Computed values

formula, space group, case, functional, remark, result
InGaZnO4 with an amorphous structure, -, "O atom (neighbours Zn at 2.02 Å (which has 4 O), Zn at 2.04 Å (4 O), In at 2.06 Å (5 O), In at 2.16 Å (6 O)), melt-quench model no. 4, without defects, 1 eV smearing, energy calibration from the experimental ZnO peak position", LAK with a full core hole on r2SCAN geometries, such values missed their lab check; a learned potential made the glass, "oxygen K-edge photoabsorption onset (defined by σ reaching 0.25 Mb) 531.81 eV; E_centroid (O K-edge XAS, 528–548 eV) 538.56 eV; O K-edge XAS peak position (1st of 3 peaks) 535.0 eV; energy of the 2nd of 3 peaks in the O K-edge XANES 537.9 eV; energy of the 3rd of 3 peaks in the O K-edge XAS spectrum 539.7 eV"
HF-mediated Si–O cleavage of SiF3-OGe(OH)3 in water (cluster model for the oxide of SiGe), -, "3 additional explicit water molecules, 1 M etchant, associative mechanism", ωB97M-V/C-PCM//B3LYP-D4, this method missed its lab check, Gibbs energy of activation at 25 °C taken as the largest increase from the reactants or any preceding minimum 42.5 kJ mol⁻¹; log10 of the reaction rate per bond in 1/s from the Eyring equation at 25 °C with 1 M etchant 5.3
the reaction Si3H8* → SiH3SiH2SiH2* + H* on Ni/Si-terminated NiSi(111) precovered with 2.6 Si per nm², -, 1.16 nm² cell, rev-vdW-DF2, this method missed its lab check on clean surfaces' barriers, "forward barrier Ea,fwd, referenced to the adsorbed reactant 0.43 eV; reverse reaction barrier with respect to separately adsorbed products 1.22 eV; apparent activation barrier, referenced to the gas-phase reactant -0.09 eV"
CO adsorbed on Co/Si-terminated CoSi(100), -, -, RPBE//rev-vdW-DF2, the same calculation in rev-vdW-DF2 missed its lab check on binding energies, Gibbs adsorption energy within the harmonic approximation at 200 °C and 10 Pa -0.55 eV; Gibbs adsorption energy within the harmonic approximation at 300 °C and 10 Pa -0.32 eV; Gibbs adsorption energy within the harmonic approximation at 400 °C and 10 Pa -0.10 eV
non-crystalline SiO2 with 4.1 surface OH groups per square nanometer, -, "bis(cyclopentadienyl)ruthenium adsorbed on a full inhibitor layer of trimethoxy(propyl)silane (bound by Si(nPr)(OMe)3 + H* → SiC5H13O2* + CH4O; 2.8 per nm²), 1.45 nm² slab cell, gas phase at 10 Pa", transition-state theory on rev-vdW-DF2//r2SCAN+rVV10, not checked against measurements; one patch of a glass that a learned potential made; the slab has a lower form; with estimated vibrations, "log10(θ) at adsorption-desorption equilibrium for the intact molecule, 250 °C, reactions ignored -8.5"
"Si(100)-(2×1) fully terminated by H–Si–Si–OH dimers, all oriented the same way along the row", -, "reaction O-H* + AlCl3 → O-AlCl2* + HCl (first ligand exchange), 1.18 nm² surface cell", transition-state theory on HSE06-D3(BJ)//r2SCAN+rVV10 with a ωB97M-V cluster correction, r2SCAN+rVV10 missed its lab check on barriers, base-10 logarithm of the forward reaction rate constant (s⁻¹) from the adsorbed complex at 100 °C -0.1; base-10 logarithm of the forward reaction rate constant (s⁻¹) from the adsorbed complex at 200 °C 2.6; base-10 logarithm of the forward reaction rate constant (s⁻¹) from the adsorbed complex at 300 °C 4.3; base-10 logarithm of the forward reaction rate constant (s⁻¹) from the adsorbed complex at 400 °C 5.6
gas-phase ion-pair formation e⁻ + AlH2Ph → AlHPh⁺ + H⁻ + e⁻, -, -, ωB97M-V//ωB97X-D3(BJ), not checked against measurements, "Eth (thermochemical, 0 K) 9.27 eV"
"loss of one F atom from adsorbed CH3F to the Ir(211) surface, leaving CH3* and F*", -, -, rev-vdW-DF2, not checked against measurements, reaction energy with each species adsorbed separately -1.38 eV
EtCp–SiI2 bond cleavage in adsorbed cyclo[C(CH2CH3)(SiI2)CHCHCHCH] on Si-terminated CoSi2(111) (both fragments adsorbed), -, -, harmonic transition-state theory on r2SCAN+rVV10//rev-vdW-DF2, the same calculation in rev-vdW-DF2 missed its lab check on barriers, "base-10 logarithm of the forward reaction rate constant in s⁻¹ at 200 °C 5.6; base-10 logarithm of the forward reaction rate constant in s⁻¹ at 300 °C 6.9; base-10 logarithm of the forward reaction rate constant in s⁻¹ at 400 °C 7.8; log10 of the reverse rate constant in s⁻¹ at 300 °C, per site at unit coverages 2.3"
(110)-oriented SrTiO3/LaAlO3 perovskite superlattice, -, "1 and 1 cation planes in turn, stress-free, space group Pmma, pseudocubic axes a ≤ b, single domain at 0 K and fixed strain", r2SCAN+rVV10 with PBEsol's Born charges and ε∞, this method missed its lab check; omits the quantum motion that keeps real SrTiO3 non-polar, avg. static dielectric constant κ 40.4; static dielectric constant perpendicular to the layers 49.0; static dielectric constant along a 37.2; static relative permittivity along the b axis 37.2; static permittivity parallel to the c axis 46.8
beta-Si3N4, P63/m, "interstitial Ti, net spin 2 μB at charge +2 and 3 μB at charge +1", HISS, such values missed their lab check, 0 K emission peak width (FWHM) for capture of a CBM electron by the +2 charge state 0.54 eV; emission linewidth at 0 K for hole capture by the +1 charge state 0.56 eV
ferroelectric orthorhombic HfO2, -, "H_i-O_i associate, most stable geometry for each charge state", DD-r2SCAN, not checked against measurements, "relaxation volume for q = +1, EF at the VBM 8.0 Å^3; relaxation volume of the defect with charge +1, electron chemical potential at the CBM 9.8 Å^3; strain derivative of the defect formation energy, dE_f/dε, for biaxial tension in the (001) plane, q = +1, EF at the VBM -77 meV/%; first derivative of the defect formation energy with respect to tensile strain, [100] uniaxial stress, q = +1, Fermi level pinned at the top of the valence band -50 meV/%"
NiAl, Pm-3m, "free-standing 3 nm thick (100) film, 21 atomic layers, both faces Al-terminated, 300 K, current along [010]", PBEsol on rescaled r2SCAN geometries, not checked against measurements, conductance per unit width in the ballistic limit 38.4 G₀/nm; ballistic conductance per unit cross-sectional area 0.990 ×10¹⁵ S/m²; specific ballistic conductance (G/A) divided by its bulk value 0.995; conductivity relative to bulk at the same constant relaxation time 0.966
SiH3 on CsCl-type RuSi(110) terminated by both Ru and Si, -, -, rev-vdW-DF2, -, net charge of the adsorbed species by Bader analysis 0.11 e; ΔΦ upon adsorption (1 adsorbate per 0.97 nm²) -0.06 eV; top harmonic vibrational frequency of the adsorbed species 2110 1/cm
rhombohedral Sb2Te3, "R-3m, rhombohedral", "I_Te defect, at the 6c position, 3 × Sb at ⟨d⟩ = 3.00 Å", DD-RSH-CAM, a further charge may be stable; this method missed its lab check, highest stable charge state 1 e; lowest value of q among the stable charge states 0.00 e
gas-phase reaction HfCp2Cl2 + SiF(OH)(OSiH3)2 → Hf(OSiF(OSiH3)2)Cp2Cl + HCl, -, second reactant: a molecular model of a silanol beside a fluoride; surface modeled: silica, PW6B95-D3(BJ)//ωB97X-D3(BJ), not checked against measurements; the saddle lies below the separated products, singlet TS enthalpy relative to isolated reactants (T = 298 K) -7.7 kJ mol⁻¹
"layered hexagonal AlN, held flat", -, epitaxially strained to the (0001) plane of the wurtzite phase at +3% biaxial strain, HSE06 on r2SCAN+rVV10 geometries, not checked against measurements, anion-aligned VBM shift from the wurtzite film 1.05 eV; anion-aligned CBM shift from the wurtzite film 0.95 eV
zinc-blende AlP, "F-43m, cubic", "As_P defect, neutral defects at 1e20 cm⁻³", r2SCAN + T-matrix and Boltzmann transport, this method missed its lab check, decrease in the lattice contribution to the thermal conductivity at 300 K 41 %; extra thermal resistivity at T = 300 K 6.5 m K/kW
Σ89 (13 3 0)[001] symmetric tilt grain boundary in bcc W, -, -, r²SCAN, not checked against measurements, "W_sep (to plain, relaxed crystal faces) 5.70 J/m^2; bulk cleavage energy on the grain boundary planes 8.39 J/m^2"
the gas-phase dissociation C3H8⁺ → iPr + H⁺, -, parent molecule: propane, ωB97M-V//ωB97X-D3(BJ), not checked against measurements, fragmentation energy at 0 K 6.90 eV
second transition state in the aqueous oxidation of the Si-H bond of SiH2(GeH3)-H (a cluster model of SiGe) by peracetic acid, -, "3 further explicit waters, etchant at 1 mol/L, multistep oxidation; at this point: H-O forms, Si-H breaks, O-O breaks and H transfer", ωB97M-V/SMD//B3LYP-D4, -, bond order (Wiberg) of the Si–H linkage to the departing fragment 0.65; IAO net charge q(Si) of the central atom 0.72 e; intrinsic atomic orbital (IAO) charge of the departing hydrogen -0.13 e
gas-phase dissociation Al(iPr)Cl → Al(iPr) + Cl, -, -, r2SCAN-D4//ωB97X-D3(BJ), not checked against measurements, dissociation energy at 0 K 4.02 eV
alpha-NbPd3, -, -, r²SCAN, not checked against measurements, "(ħω_p,a)² 24.1 eV²; square of the intraband plasma energy along the c axis 13.1 eV²"
clean TiN(100) surface, -, "reaction Mo(PhEt)2 → C16H19Mo* + H* (by C-H scission, with the H going to the surface's N; Mo(PhEt)2 = bis(ethylbenzene)molybdenum), 1.16 nm² surface unit cell", optB88-vdW//r2SCAN+rVV10, r2SCAN+rVV10 missed its lab check on barriers; a structure isn't fully relaxed; crowded by its periodic images, ΔE‡ relative to the separated reactants -0.07 eV